Simulation summary

We ran rev-vdW-DF2 with spin-orbit coupling on the PtS2/Ga2S3 heterobilayer with polar α-In2Se3-type Ga2S3 (1×1/1×1 stack, matching strain applied to the polar layer, its 6-fold side facing PtS2 and its polarization P pointing away) (remark: not checked against measurements) and found that its VB maximum position w.r.t. the vacuum above the slab (at 0.33 of the Γ→K segment) is -6.304 eV, its proportion of the valence-band-edge state localised in layer 1 from the bottom is 13 %, its proportion of the valence-band-edge state localised in layer 2 from the bottom is 87 %, its CBM energy at the M point referenced to the top-surface vacuum level is -5.273 eV, its fraction of the CBM probability density in layer 1 from the bottom is 95 % and its fraction of the CBM probability density in layer 2 from the bottom is 5 %.
We ran rev-vdW-DF2 on a 5-layer stack of BN in Ab Bc Cb Bc Ca stacking (bottom-up stacking notation, uppercase anions) (remark: not checked against measurements) and found that its vacuum-aligned VBM (upper-side vacuum) is -5.762 eV and its conduction band edge with respect to the vacuum level above the slab is -1.673 eV.
When a bilayer of WSSe (Se-W-S from the bottom) on MoSSe (Se-Mo-S from the bottom) in AbA CbC stacking (stacking listed bottom to top, anions in uppercase, layers strained to a common in-plane lattice constant) is calculated with HSE06 on r2SCAN+rVV10 geometries (remark: not checked against measurements), the valence-band maximum (VBM) at Γ vs. vacuum above the slab is -6.159 eV, the proportion of the valence-band-edge state localised in layer 1 from the bottom is 12 %, the proportion of the valence-band-edge state localised in layer 2 from the bottom is 88 %, the conduction band minimum at K relative to the top vacuum level is -5.071 eV, the fraction of the CBM probability density in layer 1 from the bottom is 100 % and the fraction of the CBM probability density in layer 2 from the bottom is 0.00 %.
When a stack of MoSe2, MoSe2 and WSe2 (bottom to top) in AbA BcB CaC stacking (stacking listed bottom to top, anions in uppercase, layers strained to a common in-plane lattice constant) is calculated with DFT-LDA (remark: not checked against measurements), the vacuum-aligned VBM (upper-side vacuum) is -5.224 eV and the conduction band edge with respect to the vacuum level above the slab is -4.283 eV.
When a 3-layer stack of WS2 in AbA BaB AbA stacking (sites lettered from the bottom, anions in capitals) is calculated with HSE06 on r2SCAN+rVV10 geometries (remark: not checked against measurements), the valence-band maximum (VBM) at Γ vs. vacuum above the slab is -5.617 eV, the proportion of the valence-band-edge state localised in layer 1 from the bottom is 21 %, the proportion of the valence-band-edge state localised in layer 2 from the bottom is 58 %, the proportion of the valence-band-edge state localised in layer 3 from the bottom is 21 %, the conduction band minimum at K relative to the top vacuum level is -3.807 eV and the fraction of the CBM probability density in layer 1 from the bottom is 0.00 %.
We ran DFT-LDA on a 0°-aligned SnSe2-on-ZrSe2 heterobilayer with AbC-BcA stacking order (stacking listed bottom to top, anions in uppercase, layers strained to a common in-plane lattice constant) (remark: not checked against measurements) and found that its vacuum-aligned VBM (upper-side vacuum) is -5.843 eV and its conduction band edge with respect to the vacuum level above the slab is -5.625 eV.
We ran optB86b-vdW on a 4-layer stack of WSe2 in AbA BaB AbA BaB stacking (sites lettered from the bottom, anions in capitals) (remark: not checked against measurements) and found that its vacuum-aligned VBM (upper-side vacuum) is -5.072 eV and its conduction band edge with respect to the vacuum level above the slab is -3.980 eV.
When a bilayer of α-In2Se3-type Ga2S3 (fourfold side up) on α-In2Se3-type Ga2S3 (fourfold side down) in AbBcA BcAaB stacking (sites lettered from the bottom, anions in capitals) is calculated with optB86b-vdW (remark: not checked against measurements), the vacuum-aligned VBM (upper-side vacuum) is -5.477 eV and the conduction band edge with respect to the vacuum level above the slab is -3.883 eV.
When an AbbA BcA-stacked parallel SnS2-on-GaS heterobilayer (stacking listed bottom to top, anions in uppercase, layers strained to a common in-plane lattice constant) is calculated with rev-vdW-DF2 with spin-orbit coupling (remark: not checked against measurements), the VB maximum position w.r.t. the vacuum above the slab (at 0.24 of the Γ→K segment) is -6.349 eV, the proportion of the valence-band-edge state localised in layer 1 from the bottom is 90 %, the proportion of the valence-band-edge state localised in layer 2 from the bottom is 10 %, the CBM energy at the M point referenced to the top-surface vacuum level is -5.397 eV, the fraction of the CBM probability density in layer 1 from the bottom is 3 % and the fraction of the CBM probability density in layer 2 from the bottom is 97 %.
We ran rev-vdW-DF2 with spin-orbit coupling on bilayer HfS2 (antiparallel, AbC AcB stacking) (vertical pressure P_z = 4 GPa, site labels in bottom-up order, uppercase anions) (remark: not checked against measurements) and found that its valence-band maximum (VBM) at Γ vs. vacuum above the slab is -6.382 eV, its proportion of the valence-band-edge state localised in layer 1 from the bottom is 58 %, its proportion of the valence-band-edge state localised in layer 2 from the bottom is 42 %, its CBM energy at the M point referenced to the top-surface vacuum level is -5.344 eV, its fraction of the CBM probability density in layer 1 from the bottom is 40 % and its fraction of the CBM probability density in layer 2 from the bottom is 60 %.
We ran r2SCAN+rVV10 on a 5-layer stack of MoS2 in AbA CaC AbA BcB CaC stacking (sites lettered from the bottom, anions in capitals) (remark: not checked against measurements) and found that its valence-band maximum (VBM) at Γ vs. vacuum above the slab is -5.604 eV, its proportion of the valence-band-edge state localised in layer 1 from the bottom is 2 %, its proportion of the valence-band-edge state localised in layer 2 from the bottom is 10 %, its proportion of the valence-band-edge state localised in layer 3 from the bottom is 30 %, its proportion of the valence-band-edge state localised in layer 4 from the bottom is 43 % and its proportion of the valence-band-edge state localised in layer 5 from the bottom is 16 %.
We ran rev-vdW-DF2 with spin-orbit coupling on the MoSSe/MoSe2 bilayer (AbA BaB stacking, top layer ordered Se-Mo-S from the interface outward) (stacking listed bottom to top, anions in uppercase, layers strained to a common in-plane lattice constant) (remark: not checked against measurements) and found that its valence-band maximum (VBM) at Γ vs. vacuum above the slab is -6.044 eV, its proportion of the valence-band-edge state localised in layer 1 from the bottom is 25 %, its proportion of the valence-band-edge state localised in layer 2 from the bottom is 75 %, its CBM at 0.55 of Γ→K vs. vacuum (top surface) is -4.897 eV, its fraction of the CBM probability density in layer 1 from the bottom is 64 % and its fraction of the CBM probability density in layer 2 from the bottom is 36 %.